Computed values

Compound	Space group	Functional	Computed bandgap [eV]
orthorhombic MgCd$_{2}$ZnTe$_{4}$	Amm2, No. 38	PBE0@PBE	2.35